{"compound": "low-density amorphous structure of InGaZnO4 at 5.53 grams per cubic centimetre", "system": "O atom (of a hydroxyl; neighbours Zn at 1.96 Å (which has 4 O), Zn at 2.10 Å (4 O), Zn at 2.20 Å (5 O); H at 0.966 Å; 0.97 Å from the defect) at interstitial H (charge -1; as a hydroxyl; nearest metals Zn at 2.5 Å, Zn at 2.5 Å, Zn at 2.7 Å, Zn at 3.2 Å and Zn at 3.6 Å)", "method": "r²SCAN", "remark": "such values missed their lab check; a learned potential made the glass; it may ionize in a larger cell; metals trap two of the electrons, and in HSE06 such forms are almost never as stable as charge +1; includes a lasting rearrangement of the glass", "C_Q (e²qQ/h) of ¹⁷O [MHz]": -6.74, "EFG tensor asymmetry": 0.09}